- amorphous In-Ga-Zn oxide (In:Ga:Zn = 2:1:3), Ga atom (bonded to 4 O; 2.90 Å from the defect) at an O vacancy (charge +2; the missing O was bonded to 2 In and 1 Zn; nearest metals In at 2.3 Å, In at 2.5 Å, Zn at 2.8 Å, Ga at 2.9 Å and Ga at 3.0 Å): r2SCAN (remark: such values missed their lab check; a learned potential made the glass) ⁷¹Ga C_Q 12.5 MHz, EFG asymmetry parameter η 0.78
- hydroxylated m-HfO2(-111) with terminal and bridging OH coverages of 2.3 and 2.3 nm⁻², surface O atom (bonded to 3 Hf, and to Hf of the adsorbate; 1.3 Å below the adsorbate-free surface's top heavy atom) beside the adsorbed product of the step O-Hf(NMe2)3* + O → O-Hf(NMe2)2(NMeCH2)* + OH (earlier: Hf(NMe2)4 binds at O-H and loses NMe2 as HNMe2), coverage 0.76 per nm²: r²SCAN on r²SCAN+rVV10 geometries (remark: the product may have lower forms) ground-state partial charge on O from Bader analysis -1.37 e, final-state partial charge on O from Bader analysis, including the charge of the core hole -0.84 e
- the aqueous oxidation of the Si-Si bond of Si(NH2)3-SiH3 (a cluster model of silicon-rich nitride) by peracetic acid, 3 further explicit waters, etchant at 1 mol/L, multistep oxidation: r²SCAN-D4/SMD//B3LYP-D4 (remark: this method missed its lab check; the change with temperature is unreliable) log10 k (Eyring, per bond, k in s⁻¹, 80 °C, 1 M etchant) 6.6
- amorphous In-Ga-Zn oxide (In:Ga:Zn = 3:2:1), O atom (bonded to 1 In, 2 Ga and 1 Zn at 1.87 to 2.57 Å), defect-free, quenched sample 8: r²SCAN with semicore states (remark: such values missed their lab check; a learned potential made the glass) nuclear quadrupole coupling constant C_Q of ¹⁷O 2.73 MHz
- GaAlAs2:Zn (P-4m2, [Zn] = 6.8×10²⁰ cm⁻³, 6.25% of Al sites), ordered alloy, periodic array of neutral dopants, at the undoped r2SCAN lattice, no spin-orbit coupling: HSE06 on r²SCAN geometries (remark: this method missed its lab check) ΔEBM (pristine host, rigid-band model, equal hole density) 0.254 eV, plasma effective mass of holes (undoped host, rigid bands, same carrier density) 0.470 mₑ, unscreened plasma energy Ep for an equal density of holes in the frozen band structure of the undoped crystal 1.42 eV
- the reaction CF4* → CF3* + F* on Pt(111): RPBE//rev-vdW-DF2 (remark: the program warned about an electronic state) activation barrier relative to the adsorbed reactant 2.87 eV, TS energy vs. gas-phase reactant 2.96 eV
- gas-phase oxidative-addition pathway from NiCl2 + HI to NiHCl2I: ωB97M-V//ωB97X-D3(BJ) (remark: this method missed its lab check on transition metals' reaction enthalpies; spin-contaminated; a species has a lower, rearranged form) ΔH_rxn at 298 K 134.5 kJ mol⁻¹, Gibbs free energy change for the reaction at 100 °C and 1 bar 180.4 kJ mol⁻¹, Gibbs free energy change for the reaction at 200 °C and 1 bar 192.8 kJ mol⁻¹, Gibbs free energy change for the reaction at 300 °C and 1 bar 205.0 kJ mol⁻¹, Gibbs free energy change for the reaction at 400 °C and 1 bar 217.2 kJ mol⁻¹
- hydroxylated (010) face of beta-Ga2O3 bearing 5.8 terminal and 5.8 bridging OH groups per square nanometer, C atom (in C6H18HfN3; bonded to 3 H and N; one of 6 alike) of the adsorbed product of the step O-H* + Hf(NMe2)4 → O-Hf(NMe2)3* + HNMe2, coverage 0.73 per nm²: r²SCAN ΔSCF on r²SCAN+rVV10 geometries (remark: not checked against measurements; the product may have lower forms) C 1s binding-energy shift relative to gas-phase Hf(NMe2)4 (C bonded to 3 H and N), averaged over 8 atoms of this kind -0.85 eV, C 1s ΔEi, initial-state part, relative to C bonded to 3 H and N in gaseous Hf(NMe2)4, averaged over 8 such atoms -0.04 eV, final-state effect on the carbon 1s binding-energy shift relative to carbon bonded to 3 H and N in gas-phase Hf(NMe2)4, averaged over 8 such sites -0.81 eV
- Sb substituting for Si at the (114)[1-10] symmetric tilt grain boundary in C11b WSi2, substituting for Si 3.1 Å from the boundary plane, one solute atom per 0.82 nm²: r2SCAN (remark: not checked against measurements) segregation energy relative to a substitutional site in bulk WSi2 (negative = favorable segregation) -0.20 eV
- oxidation of the Si–Ge bond in the SiGe cluster model SiH2(OH)-GeH3 by ClO⁻ in water, 3 further explicit waters, etchant at 1 mol/L, one-step oxidation: LC-ωPBE-D3(BJ)/SMD//B3LYP-D4 (remark: this method missed its lab check; the change with temperature is unreliable; only the oxidant's O transfer was searched, and its Cl transfer may be much faster; ωB97M-V's barriers for Ge and SiGe are far above those from measured etch rates) log10 k (Eyring, per bond, k in s⁻¹, 80 °C, 1 M etchant) 5.1
- amorphous In2O3 (a-In2O3), nearest metal to an H on metal at an O vacancy holding two H (charge +2): LAK on r²SCAN geometries (remark: such values missed their lab check, which had only other elements; a learned potential made the glass) average absolute ¹¹⁵In quadrupole coupling constant C_Q over 7 sites occupied by In 243 MHz, smallest ¹¹⁵In NMR quadrupolar coupling magnitude C_Q among 7 sites where the atom in question is indium 82 MHz, ¹¹⁵In C_Q magnitude (max. of 7 In sites) 359 MHz, 1σ dispersion in the magnitude of C_Q (e²qQ/h) for ¹¹⁵In over 7 indium sites 101 MHz
- α-AlF3(01-12) decorated with a single added AlF3 unit, ligand transfer F* + BCl3 → Cl* + BFCl2, which hands Cl to the added Al atom (originally bonded to 5 F; already with 1 Cl in place of as many F), 1.92 nm² cell: r²SCAN+rVV10 (remark: not checked against measurements) adsorption energy before reaction (negative if bound) -1.11 eV, E_rxn, isolated reactants to isolated products -0.04 eV, reaction energy from the separated reactants to the adsorbed products, before desorption -0.72 eV, desorption energy (E_des) of the gas-phase product 0.68 eV